First-principles data

Task: estimate the one-shot HSE06 on r2SCAN+rVV10 orbitals and geometries result for a free-standing (111) slab of polar orthorhombic (Pca21) HfO₂ with 3 cation layers (polar axis along c, 1×2 supercell, 1 O²⁻ transferred from the negative to the positive surface per 90 Å²) (remark: not checked against measurements).
Answer: (E − E_bare)/N for N charge pairs placed on the film's surfaces -0.249 eV and change in ionization potential relative to the bare film (from the bulk VBM, averaged over both surfaces) -0.07 eV